Computed values

| compound | symmetry | functional | energy of formation [eV/atom] |
|---|---|---|---|
| NiCoMg | No. 74 | DFT (r2SCAN) | -0.07 |
| GeSi2O2 | No. 1 | DFT (r2SCAN) | -1.75 |
| AlWMn2 | No. 225 | r2SCAN+rVV10 | -0.08 |
| Mn5(HAsO4)2(AsO4)2·4H2O | No. 15 | r2SCAN+U | -1.54 |
| VZrP | No. 189 | DFT (r2SCAN) | -1.17 |
| CoPd5Ge3 | Amm2 | DFT (r2SCAN) | -0.38 |
| Mn3Ni2Cd3O8 | No. 21 | r2SCAN+U | -1.48 |
| Rh2PtSe5 | No. 12 | r2SCAN+rVV10 | -0.44 |
| K2TiSe3 | Cmc21 | r2SCANh | -1.49 |
| MnIr2Ga2 | P-3m1 | DFT (r2SCAN) | -0.41 |
| HfIn2O5 | No. 14 | DFT (r2SCAN) | -2.50 |
| AuTiP | No. 6 | r2SCAN+rVV10 | -0.84 |
| half-Heusler BiPdLa | - | DFT (r2SCAN) | -1.10 |
| Fe3ZnAg3F14 | No. 166 | DFT (r2SCAN) | -2.18 |
| IrTiO4 | No. 164 | DFT (r2SCAN) | -1.87 |
| Zn3WO6 | C2 | DFT (r2SCAN) | -1.89 |